[r²SCAN] CoInSn4 in C2/c: electronic DOS at the Fermi energy = 0.42 per eV per atom
[r²SCAN] In4LaPt2Sr in Amm2: electronic DOS at the Fermi energy = 0.57 per eV per atom
[r²SCAN] Rh2InTe in P21/c: electronic DOS at the Fermi energy = 0.30 per eV per atom
[r²SCAN] Al5RhSr in P4/mmm: electronic DOS at the Fermi energy = 0.29 per eV per atom
[r²SCAN] Al3MoSc2 in R-3m: electronic DOS at the Fermi energy = 0.52 per eV per atom
[r²SCAN] RhY2 in Pnma: electronic DOS at the Fermi energy = 0.93 per eV per atom
[r²SCAN+rVV10] AuSb2Te in R-3m: electronic DOS at the Fermi energy = 0.50 per eV per atom
[r²SCAN] CuGaHf in P63mc: electronic DOS at the Fermi energy = 0.19 per eV per atom
[r²SCAN] Al4CuLa3 in Pmmn: electronic DOS at the Fermi energy = 0.63 per eV per atom
[r²SCAN] La3Pt4Zn2 in C2/m: electronic DOS at the Fermi energy = 0.57 per eV per atom
[r²SCAN] SrCaNi4Si2 in P-6m2: electronic DOS at the Fermi energy = 0.56 per eV per atom
[r²SCAN] Rh8Sc in I4/mmm: electronic DOS at the Fermi energy = 1.26 per eV per atom
[r²SCAN] Al2SiU in P4/mmm: electronic DOS at the Fermi energy = 0.53 per eV per atom
[r²SCAN] Fe2Ni in Pnma: electronic DOS at the Fermi energy = 0.62 per eV per atom
[r²SCAN+rVV10] Bi2Mg in Cmcm: electronic DOS at the Fermi energy = 0.41 per eV per atom
[r²SCAN] LaPtRh in P-6m2: electronic DOS at the Fermi energy = 0.16 per eV per atom